DFT results

Q: What does HSEsol give for the HgAg2SiS3Te (010) surface in Cm (4.0 Å thin film)?
A: The calculated smallest direct gap is 2.555 eV.

Task: estimate the HSE06 result for bromine incorporated on the tellurium sublattice (site 6 of 6) in Mo3HfSe2Te6 in P3m1 (site fraction 1/24) (remark: doubtful: it includes the strain energy of another functional's geometry).
Answer: substitution energy -1.19 eV

Q: What does PBEsol give for Si substituting for P (4-fold site) in Sr3Ag2Zn2P4 in P-3m1 (1 in 16)?
A: The density of states within about 0.4 eV of the Fermi level is 0.095 states/eV per atom.

Q: What does r2SCAN give for a neutral vacancy on the fluorine sublattice (site 1 of 3) in InMgF5 in C2/c (28 atoms/cell)?
A: The net spin moment of the cell is 1 μB.

Task: estimate the LDA result for the TiTl2LiCl6 (10-10) surface in R-3 (8.0 Å thin film).
Answer: net magnetic moment 0.10 μB/atom

Q: What does PBEsol+DMFT give for the Pt5Rh2Fe2 (001) surface in Fmmm (11.5 Å thin film)?
A: The largest lasting moment of a d shell in the paramagnet is 2.952 μB and the largest instantaneous moment of a d shell is 3.082 μB.

Task: estimate the HSE06 result for the (100) surface of SrAu2ZnSn in I-4m2 (8.8 Å film).
Answer: calculated band gap 0.00 eV

Q: What does DD-r2SCANH+SOC give for Pb2Na2S3 in C2/m?
A: The calculated band gap is 1.98 eV.

Task: estimate the TM result for a neutral indium-on-aluminum antisite in AlInSc in P-6m2 (36 atoms/cell).
Answer: density of states within about 0.4 eV of the Fermi level 0.438 states/eV per atom

Q: What does PBEsol give for the CoI2O6 (001) surface in P2_1 (9.3 Å thin film)?
A: The electron affinity is 4.25 eV.

Task: estimate the HSE06 result for the (10-10) surface of InBiSe2 in R-3m (8.5 Å film) (remark: doubtful).
Answer: work function 3.87 eV

Q: What does r2SCAN give for NaK2Cs3As2 in C2/m?
A: The volume is 47.0 Å³/atom.